First-principles data

Compound, System, Functional, Remark, Ru 3d5/2 XPS peak position on a Fermi-referenced binding-energy scale calibrated with one measured line [eV], Ru 3d5/2 core-level shift with respect to the substrate line [eV]
clean Ru(0001) surface, "surface Ru atom (bonded to H and 9 Ru; level with the adsorbate-free surface's top heavy atom; one of 2 alike) beside the adsorbed product of the step EtSH → SEt* + H* (EtSH dissociates at a bond to H), coverage 0.99 × 10¹⁴ cm⁻²", RPBE ΔSCF on r2SCAN+rVV10 geometries, "its lab check passed, but had no case like this; the product may have lower forms", 279.69, -0.31